Cd5Zn2Se3Te4 (space group R3m), +3.38% shear strain between [1-100] and [11-20]
functional: hybrid DFT (HSE06)
calculated band gap: 0.95 eV

In4Al3P6Sb (space group #160)
functional: DFT (PBEsol)
hole effective mass (harmonic mean over directions): 0.260 m_e
Hill-averaged shear modulus GH: 34.61 GPa
Young's modulus (Voigt–Reuss–Hill average): 88.95 GPa
C11: 121.3 GPa
C12: 45.42 GPa